O/H-Ge(111) (one H atop every surface Ge, 7.2 O per nm²), removal of one surface atom as GeO(g), 1.25 nm² supercell | rev-vdW-DF2//r2SCAN+rVV10 (remark: not checked against measurements; an upper bound) | energy cost of removal at the easiest site found, with any ligands abstracted from the surface: 3.24 eV